DFT results

## regular Ge-Ge bond with an added F atom near the GeO2/Ge(001) interface, depth in Ge = 1.1 Å, relative to interface 1
HSE results
remark: one site in one model; this method missed its lab check
A_iso(73Ge) of the atom with the highest spin population, q = 0: -208.8 MHz